DFT results

formula; symmetry; functional; result
TaV2Sb; P42/mmc; r2SCAN; "electron occupation of the 5p subshell per antimony atom 3.6; EF-referenced center of mass of the occupied Sb 5p partial DOS -4.54 eV"
Ag4Bi3GeTe8; R-3m; r²SCAN+rVV10; "electron occupation of the 4d subshell per silver atom 9.9; EF-referenced center of mass of the occupied Ag 4d partial DOS -4.21 eV; electron occupation of the 6s subshell per bismuth atom 2.0; EF-referenced center of mass of the occupied Bi 6s partial DOS -10.96 eV; electron occupation of the 6p subshell per bismuth atom 2.6; electron occupation of the 4s subshell per germanium atom 1.9"
RbHg2BSe4; I222; r²SCAN+rVV10; "electron occupation of the 4p subshell per rubidium atom 6.0; band center ε_4p − E_VBM of occupied Rb states -10.24 eV; electron occupation of the 5d subshell per mercury atom 9.9; band center ε_5d − E_VBM of occupied Hg states -6.72 eV; electron occupation of the 2p subshell per boron atom 2.3; electron occupation of the 4p subshell per selenium atom 4.6"
UOs3; Pm-3m; r2SCAN; "electron occupation of the 6d subshell per uranium atom 3.4; EF-referenced center of mass of the occupied U 6d partial DOS -3.58 eV; electron occupation of the 5f subshell per uranium atom 2.9; EF-referenced center of mass of the occupied U 5f partial DOS -1.60 eV; electron occupation of the 5d subshell per osmium atom 6.7; EF-referenced center of mass of the occupied Os 5d partial DOS -2.78 eV"
Ba3(BH4)3(BO3); Cmc21; r2SCAN; "electron occupation of the 2p subshell per oxygen atom 5.2; band center ε_2p − E_VBM of occupied O states -1.98 eV"
Cu2Cr3SbS8; R-3m; r2SCAN; "electron occupation of the 5p subshell per antimony atom 2.4; electron occupation of the 3p subshell per sulfur atom 4.7; EF-referenced center of mass of the occupied S 3p partial DOS -3.61 eV"
Rb2Sc4O7; P-31m; r2SCAN; "electron occupation of the 4p subshell per rubidium atom 6.0; band center ε_4p − E_VBM of occupied Rb states -9.78 eV; electron occupation of the 3d subshell per scandium atom 1.2; band center ε_3d − E_VBM of occupied Sc states -1.92 eV; electron occupation of the 2p subshell per oxygen atom 5.0; band center ε_2p − E_VBM of occupied O states -1.45 eV"
Mg2ScUO6; R3; r²SCAN+U; "electron occupation of the 3d subshell per scandium atom 1.2; band center ε_3d − E_VBM of occupied Sc states -3.55 eV; electron occupation of the 6d subshell per uranium atom 1.6; band center ε_6d − E_VBM of occupied U states -4.29 eV; electron occupation of the 5f subshell per uranium atom 2.6; band center ε_5f − E_VBM of occupied U states -1.61 eV"
Ti2V(PO4)3; R-3c; r²SCAN+U; "electron occupation of the 3d subshell per titanium atom 2.0; band center ε_3d − E_VBM of occupied Ti states -5.20 eV; electron occupation of the 3d subshell per vanadium atom 3.4; band center ε_3d − E_VBM of occupied V states -1.22 eV; electron occupation of the 3p subshell per phosphorus atom 1.0; band center ε_3p − E_VBM of occupied P states -8.01 eV"
C10H18CdN4O8; C2/m; r²SCAN+rVV10; "electron occupation of the 2p subshell per nitrogen atom 3.4; band center ε_2p − E_VBM of occupied N states -4.79 eV; electron occupation of the 1s subshell per hydrogen atom 0.5; band center ε_1s − E_VBM of occupied H states -5.79 eV; electron occupation of the 4d subshell per cadmium atom 10; band center ε_4d − E_VBM of occupied Cd states -6.14 eV"
Y3FeGa3Sn2; P-62m; r2SCAN; "electron occupation of the 4d subshell per yttrium atom 2.1; EF-referenced center of mass of the occupied Y 4d partial DOS -2.30 eV; electron occupation of the 3d subshell per iron atom 6.8; EF-referenced center of mass of the occupied Fe 3d partial DOS -1.87 eV; electron occupation of the 4s subshell per gallium atom 1.1; EF-referenced center of mass of the occupied Ga 4s partial DOS -6.50 eV"
Hf5TaCo6; Immm; r2SCAN; "electron occupation of the 5d subshell per hafnium atom 3.2; EF-referenced center of mass of the occupied Hf 5d partial DOS -2.67 eV; electron occupation of the 5d subshell per tantalum atom 4.1; EF-referenced center of mass of the occupied Ta 5d partial DOS -2.60 eV; electron occupation of the 3d subshell per cobalt atom 7.7; EF-referenced center of mass of the occupied Co 3d partial DOS -2.60 eV"
K3Tl3HgBr8; R-3m; r²SCAN+rVV10; "electron occupation of the 3p subshell per potassium atom 6.0; band center ε_3p − E_VBM of occupied K states -12.27 eV; electron occupation of the 6s subshell per thallium atom 2.0; band center ε_6s − E_VBM of occupied Tl states -3.32 eV; electron occupation of the 6p subshell per thallium atom 0.8; electron occupation of the 5d subshell per mercury atom 10"
C19H13IN2O2; P2_1; r²SCAN+rVV10; "electron occupation of the 2p subshell per nitrogen atom 3.4; band center ε_2p − E_VBM of occupied N states -4.85 eV; electron occupation of the 5p subshell per iodine atom 4.9; band center ε_5p − E_VBM of occupied I states -1.59 eV"
Au4In3Ga4; Immm; r2SCAN; "electron occupation of the 4s subshell per gallium atom 1.3; EF-referenced center of mass of the occupied Ga 4s partial DOS -6.13 eV; electron occupation of the 4p subshell per gallium atom 2.1; EF-referenced center of mass of the occupied Ga 4p partial DOS -3.96 eV"
Fr4Pa3Si4O17; C2/m; r2SCAN; "electron occupation of the 2p subshell per oxygen atom 4.9; EF-referenced center of mass of the occupied O 2p partial DOS -5.64 eV"